Calculated properties

When an O vacancy close to the o-HfO₂(100)/a-SiO₂ heterointerface (offset 0.7 Å from interface no. 1 toward the interior of the orthorhombic HfO₂) is calculated with TASK (remark: one site in one model; a metastable level in HSE06; the defect moves or rebonds away from this site; the same calculation in HSE06 missed its lab check), the thermodynamic transition level (+2/+1) with respect to the valence band maximum of orthorhombic HfO₂ is 5.62 eV.